Simulation summary

| Compound | Symmetry | Case | Functional | Remark | Result |
|---|---|---|---|---|---|
| hexagonal Zr6MnSn2 | P-62m | neutral Mn on the Sn site, supercell size: 27 atoms | HSE06 | - | largest spin moment on one atom 4.439 μB |
| rhombohedral SrIr2CuGa4(11-20) surface | R-3m | 10.6 Å thick film | PET-OMat-S (machine-learned potential) | - | surface energy 0.88 J/m2 |
| Hg2Zn3S4Se | Cm | (010) surface, 5.9 Å film | HSE06 | - | surface energy 0.35 J/m2 |
| Ti2MoPd | Fm-3m | neutral Pd-on-Ti antisite, 32-atom cell | optB86b-vdW | - | density of states within about 0.4 eV of the Fermi level 0.725 states/eV per atom |
| trigonal BaZrAs2O8 | P-3 | - | r²SCAN | - | lattice constant a 5.314 Å; lattice constant c 7.693 Å |
| tetragonal Ta3Mo5(100) surface | I4/mmm | 6.7 Å thick film | EAM (force field) | - | surface energy 2.18 J/m2 |
| B2 PdCu | Pm-3m | Sn-for-Cu substitution, 1-in-16 replacement | r²SCAN+SOC | - | substitution energy -1.80 eV |
| tetragonal Ca2Sc2Sb2P | I4/mmm | neutral vacancy on the Ca sublattice, relative to the pure elements, supercell of 35 atoms | HSE06 | doubtful: it includes the strain energy of another functional's geometry | formation energy 1.02 eV |
| tetragonal Pt12CoNi2 | I4/m | - | TASK | - | net magnetic moment 0.62 μB/atom |
| trigonal Ga2SeS | P-3m1 | two-dimensional (2D) nanosheet, thickness of 2 layers | r²SCAN+D3(BJ) | - | electron affinity 3.79 eV |
| In5GaP5As | Pmm2 | neutral In vacancy (site 3 of 5), 24-atom cell | PBEsol | doubtful | net spin moment of the cell 0.001 μB; largest spin moment on one atom 0.000 μB |
| TaRh | - | thin (001)-oriented layer, t_film ≈ 11 Å, surface ∥ parent {0001}_hex | r²SCAN | doubtful: this method may have relaxed the cell to another structure than the given one | work function 4.47 eV |